Simulation summary

- AlB2-type hafnium diboride (space group P6/mmm), structure optimized with r2SCAN: r2SCAN meta-GGA product ρλ of resistivity and mean free path (constant mean free path, along a) 21.1 ×10⁻¹⁶ Ω m², product ρλ of resistivity and mean free path (constant mean free path, along c) 23.3 ×10⁻¹⁶ Ω m², product ρλ of resistivity and mean free path (constant mean free path, from the conductivity's mean over directions) 21.8 ×10⁻¹⁶ Ω m²
- clean silver (111) surface, ordered monolayer of the carboxylic acid C13H26O2 (R-COOH → RCOO* + ½ H2, R = dodecyl), coverage 4.63 molecules nm⁻², 1 per surface cell: rev-vdW-DF2 number of gauche bonds in the tails 0 per cell, mean number of bonds to the surface 3 per molecule, mean bond length from the molecule's O to the surface's Ag 2.34 Å
- tetragonal (P42/nmc) Hf0.5Zr0.5O2 with Ge on 18.8% of the cation sites, stress-free, one quasi-random Hf13Zr13Ge6O64 cell: r2SCAN+rVV10 (remark: the tetragonal cell is distorted, and is tetragonal only on average) effective coordination number of O 2.7, mean bond length of O 2.040 Å
- cubic scandium oxide, V_{O}-mediated C_{O} diffusion, path: the lowest for long-range travel, charge 0: r2SCAN meta-GGA (remark: a rival form or path lies close; not checked against measurements) migration barrier at a hydrostatic volume change of -1.5% 2.637 eV, migration barrier at a hydrostatic volume change of +1.5% 2.236 eV, migration barrier at -2% biaxial strain in the (001) plane in the most favourable orientation 2.866 eV, migration barrier at +2% biaxial strain in the (001) plane in the most favourable orientation 2.082 eV, migration barrier at -1% strain under uniaxial stress along [110] in the most favourable orientation 2.573 eV, migration barrier at +1% strain under uniaxial stress along [110] in the most favourable orientation 2.324 eV
- a parallel bilayer of SnS2 on HfS2 in AbC CaB stacking, sites lettered from the bottom, anions in capitals, strained to a common lattice: optB86b-vdW (remark: not checked against measurements; sensitive to the choice of valence shells) energy relative to AbC AbC stacking 75.76 meV per unit cell, interlayer spacing between the facing atomic planes 3.566 Å
- O vacancy with added 2 F near the interface of Al2O3 on GaN(0001), interface 1 between GaN (Ga face, (0001)) and amorphous Al2O3, 0.8 Å into the Al2O3: r2SCAN meta-GGA (remark: one site in one model; not checked against measurements) binding energy (positive if bound) relative to 2 separate atoms of interstitial F 5.2 Å into the amorphous Al2O3 (Fermi level at the CBM of GaN) 0.31 eV
- H-covered 4H-SiC(000-1) with bilayer steps, reaction AlCH3(g) + H* → AlH(CH3)* (insertion in a surface bond) at a surface Si atom at a step's edge, 2.62 nm² cell: r2SCAN+rVV10 zero-point correction to the activation barrier (from the adsorbed state) -0.02 eV, zero-point correction to the transition-state energy (relative to the separated reactants) 0.02 eV, zero-point correction to the adsorption energy before reaction 0.04 eV, zero-point correction to the reaction energy (from the separated reactants to the product) 0.04 eV
- Si dangling bond with mixed back-bonding (two O, one Si) near SiO2-covered Si(110), 1.4 Å into the amorphous SiO2 from interface 1, total charge 0, reaction: Si• + NH3 → Si-NH2 + H: RPBE (remark: one path at one site in one model; the released atom ends up bonded, not free; an end point may not be fully relaxed; the path dips below its end; not checked against measurements) energy of the final state relative to the neutral dangling bond alone and NH3 in the gas 0.64 eV
- reaction TiCpCl* → TiCl* + (Cp)* on Al-terminated γ-TiAl(110): harmonic transition-state theory on r2SCAN+rVV10//rev-vdW-DF2 (remark: the same calculation in rev-vdW-DF2 missed its lab check on barriers; the energy of spin polarization is rev-vdW-DF2's; the saddle has no imaginary mode on a rigid slab; the slab's lower magnetic state isn't used) log10 of the forward rate constant in s⁻¹ (200 °C) -6.9, log10 of the forward rate constant in s⁻¹ (300 °C) -3.3, log10 of the forward rate constant in s⁻¹ (400 °C) -0.8, log10 of the backward rate constant in s⁻¹ (300 °C, per site at unit coverages) 9.7
- one Al atom on free-standing monolayer 1T-SnS2 with two S vacancies, one in each face and as close as they can be, where it lands, in a periodic sheet of 46 atoms: r2SCAN+rVV10 (remark: the spin state depends on the k-mesh) highest filled level relative to the vacuum (on the atom's side) -5.32 eV, lowest empty level relative to the vacuum (on the atom's side) -5.19 eV
- a-Si3N4 with 4.3 NH2/nm² and 4.3 NH/nm², reaction [C11H19O2]* + Ru(tmm)(CO)3 → [C11H19O2]Ru(tmm)(CO)2* + CO (Ru(tmm)(CO)3 = tricarbonyl(trimethylenemethane)ruthenium) at a full inhibitor layer of 2,2,6,6-tetramethyl-3,5-heptanedione (enol) (bound by Hthd + NH2* → C11H19O2* + NH3; 1.7 per nm²), less one molecule per cell,, surface cell area 1.16 nm², p = 10 Pa: transition-state theory on ωB97M-V//r2SCAN+rVV10 (remark: not checked against measurements; an unconfirmed saddle; its edge-sharing tetrahedra may be unusually reactive; one patch of a glass that a learned potential made; the reference layer relaxed to a lower form; the slab has a lower form; with estimated vibrations) log10 of the net rate per site in s⁻¹, ignoring competing reactions (150 °C) -16.4, log10 of the net rate per site in s⁻¹, ignoring competing reactions (250 °C) -13.3, log10 of the net rate per site in s⁻¹, ignoring competing reactions (350 °C) -11.2
- atomic H adsorbed on Ru(0001), with a full layer of H in fcc hollows, coverage of 0.99 × 10¹⁴ cm⁻²: vdW-DF2 (remark: not checked against measurements) adsorption energy (negative if bound) -1.97 eV, adsorption energy (against half a free H2 molecule) 0.48 eV
- elementary step CH3N(C)CH2CNCH2* + * → CH3N(C)CH2CNCH* + H* on Ni(111): optB88-vdW//rev-vdW-DF2 (remark: the same calculation in rev-vdW-DF2 missed its lab check) activation barrier from the adsorbed reactant 0.62 eV
- dissociation equilibrium [ZrF(OH)(H2O)6]²⁺ ⇄ H⁺ + [ZrF(OH)2(H2O)4]⁺ + H2O in aqueous medium: LC-ωPBE-D3(BJ)/SMD//B3LYP-D4 with no outer waters and a literature proton hydration energy (remark: the same calculation in ωB97M-V/SMD missed its lab check; the method's mean absolute error on like measurements is 4.1 log units) pKa at 25 °C -1.3
- Si (silicon), divacancy (V_{Si}–V_{Si}), M_tot = 1 μ_B at q = -1, M_tot = 0 μ_B at q = -2: HSE06 hybrid DFT (remark: the spin is unsure; may be a broken-symmetry spin state) mass-weighted displacement ΔQ between the charge states (-1/-2) 3.29 amu^½ Å, largest displacement of an atom between the charge states (-1/-2) 0.25 Å
- CH2CHCHCH2 adsorbed on Rh(211): rev-vdW-DF2 (remark: this method missed its lab check) adsorption energy (negative if bound) -2.88 eV, formation energy (against CH4(g) and H2(g)) 1.89 eV
- adsorbate-free Si(001)-(2×1) with one Ga atom immediately below the reaction site, reaction PH3(g) → PH2* + H* (dissociative adsorption) at the two atoms of one dimer (bare Si and bare Si), 2.36 nm² slab cell: transition-state theory on HSE06-D3(BJ)//r2SCAN+rVV10 (remark: r2SCAN+rVV10 missed its lab check on barriers) log10 of the rate of crossing the barrier in s⁻¹ (from the gas at 1 Torr, per free site, 1000 °C) 4.6
- Si-terminated IrSi(011) surface with one Si atom at 1.5 Å depth replaced by Br, lattice constants ordered b < a < c: BEEF-vdW on rescaled rev-vdW-DF2 geometries (remark: the same calculation in rev-vdW-DF2 missed its lab check on pure metals; metastable, as the impurity lies over 1 eV lower away from the site) substitution energy (Br taken from gaseous HBr minus ½ H2, Si returned to solid Si) 4.11 eV
- an isolated pair of neutral Fe and As atoms, lowest electronic state found, relative to the separate atoms: scalar-relativistic ωB97M-V (remark: not checked against measurements) interaction energy (1.2 Å apart) 38.84 eV, interaction energy (1.3 Å apart) 23.96 eV, interaction energy (1.4 Å apart) 14.32 eV, interaction energy (1.5 Å apart) 8.253 eV, interaction energy (1.6 Å apart) 4.437 eV, interaction energy (1.8 Å apart) 0.524 eV
- thermal ALD of RuSi on Ru/Si-terminated CsCl-type RuSi(110) from Ru(Me-amd)2(CO)2, then SiH2Cl2, doses: 10 Pa for 2 s then 100 Pa for 10 s, with 5 s purges, Me-amd: N,N'-dimethylacetamidinate: a mean-field microkinetic model on r2SCAN+rVV10//rev-vdW-DF2 (worse than guessing on published processes) (remark: this model missed its lab check; growth from the precursor alone may be false; the model has no sink for the precursor's carbon, so any that stays limits growth; some by-products' volatility is assumed; saturation is unsure, as dense layers rebuild the surface; no growth of RuSi, with solid Si3N4 favoured; that may be false, as this functional puts deposition too far uphill) net Ru growth per cycle (300 °C) 0.00 atoms/nm², net Si growth per cycle (300 °C) 0.00 atoms/nm², net Ru growth per cycle (400 °C) 0.071 atoms/nm², net Si growth per cycle (400 °C) 0.11 atoms/nm²
- Al(111)-supported Ir2 cluster, putative ground state, reactive adsorption included: r2SCAN+rVV10 (remark: this method missed its lab check; it reacts with the surface, and a lower structure may well be missing) binding energy per atom against isolated adatoms (positive if bound) 0.36 eV, energy per atom relative to the bulk metal 0.50 eV, binding energy per atom against free atoms (positive if bound) 7.08 eV
- C_O with added F near the a-Al2O3/a-InGaZnO4 interface, 1.2 Å into the a-InGaZnO4 from interface 1: HISS (remark: one site in one model; includes a wider rearrangement of the stack; a nearby site is lower; a lower state of another sort isn't counted; not checked against measurements) passivation reaction energy (negative if exothermic) exchanging atoms with F2 molecules (Fermi level at mid-gap of amorphous InGaZnO4) -1.90 eV, passivation reaction energy (negative if exothermic) from HF, releasing 1/2 H2 (Fermi level at mid-gap of amorphous InGaZnO4) 1.14 eV
- W(110) with adsorbed WO2I: RPBE//rev-vdW-DF2 (remark: the same calculation in rev-vdW-DF2 missed its lab check on binding energies; some starts fell apart, so it may be short-lived) harmonic free energy of adsorption at 10 Pa (200 °C) -2.32 eV, harmonic free energy of adsorption at 10 Pa (300 °C) -2.02 eV, harmonic free energy of adsorption at 10 Pa (400 °C) -1.72 eV
- wurtzite Al0.75Sc0.25N with Zn on 4.17% of the cation sites and Hf on 4.17% of the cation sites, stress-free, one quasi-random Al32Sc12Hf2Zn2N48 cell, single domain: HSE06 hybrid DFT (remark: not checked against measurements) elastic constant C11 317 GPa, elastic constant C12 146 GPa, elastic constant C13 131 GPa, elastic constant C33 229 GPa, elastic constant C44 101 GPa
- gas-phase dissociative electron attachment e⁻ + GaH2Et → GaH2⁻ + C2H5: B2GP-PLYP-D3(BJ)//ωB97X-D3(BJ) (remark: not checked against measurements) thermochemical threshold energy at 0 K 1.91 eV
- amorphous TiO2 surface with an OH density of 4.1 nm⁻², reaction O-H* + Ru(tmm)(CO)3 → O-Ru(CO)3(tmm·H)* (Ru(tmm)(CO)3 = tricarbonyl(trimethylenemethane)ruthenium) at a full inhibitor layer of (dimethylamino)trimethylsilane (bound by SiMe3(NMe2) + H* → SiC3H9* + C2H7N; 3.4 per nm²), less one molecule per cell,, lateral cell area: 1.46 nm²: HSE06-D3(BJ)//r2SCAN+rVV10 (remark: not checked against measurements; one patch of a glass that a learned potential made) transition-state energy (relative to the separated reactants) 0.19 eV, activation barrier (from the adsorbed state) 0.86 eV, shift of the transition-state energy by the inhibitor (inhibited less uninhibited surface, each at its best site) -0.03 eV, reaction energy (from the separated reactants to the adsorbed products) -0.81 eV
- bond-breaking step that turns adsorbed CHCHCHC into adsorbed CCHCHC plus hydrogen adatom on N/Ti-terminated TiN(100): optB88-vdW//rev-vdW-DF2 (remark: the same calculation in rev-vdW-DF2 missed its lab check) activation barrier from the adsorbed reactant 1.53 eV
- La4Rh3 (space group I-43d), r2SCAN structure: r2SCAN meta-GGA mean Fermi velocity 2.94 ×10⁵ m/s
- Ir(111) with one fcc-bound O atom per four top-layer Ir atoms (2×2 periodicity), C atom (bonded to 3 H and C; 3.7 Å above the adsorbate-free surface's top heavy atom) of intact adsorbed Ru(EtCp)2, coverage 0.98 × 10¹⁴ cm⁻²: r2SCAN ΔSCF on r2SCAN+rVV10 geometries (remark: not checked against measurements; partly dissociated, with a bond stretched by over 18%) initial-state part of the C 1s shift (relative to C bonded to 3 H and C in gaseous Ru(EtCp)2, after adding the adsorbate-free surface's work function) 1.81 eV
- Mo2N (dimolybdenum nitride) (space group I4_1/amd), isolated 0.79 nm thick (001) slab, 12 atomic layers, 300 K, current along the less conductive in-plane <100> axis: PBEsol + non-self-consistent spin-orbit coupling on rescaled r2SCAN geometries (remark: not checked against measurements) ballistic conductance per width (Fermi level shifted by -0.2 eV) 6.65 G₀/nm, ballistic conductance per width (Fermi level shifted by -0.1 eV) 5.08 G₀/nm, ballistic conductance per width (Fermi level shifted by +0.1 eV) 4.25 G₀/nm, ballistic conductance per width (Fermi level shifted by +0.2 eV) 4.92 G₀/nm
- isolated neutral Li–Ti diatomic system, lowest-energy electronic solution found, classical scattering integral over the repulsive part of the pair potential, Li impact on Ti at rest, energy as E_lab: scalar-relativistic r2SCAN (remark: not checked against measurements) nuclear stopping cross section (at 114 eV) 40.7 eV Å², nuclear stopping cross section (at 343 eV) 57.1 eV Å², nuclear stopping cross section (at 1145 eV) 74.4 eV Å², nuclear stopping cross section (at 3435 eV) 78.3 eV Å²
- Pt (platinum) (space group Fm-3m), shear displacement of 1/6[11-2] across the (111) slip plane, ε_xx = ε_yy = +2%, with x and y in the plane: LDA on r2SCAN geometries (remark: not checked against measurements) unstable stacking fault energy (relaxed only along the normal) 430 mJ/m², fault energy after the whole slip (relaxed only along the normal) 400 mJ/m²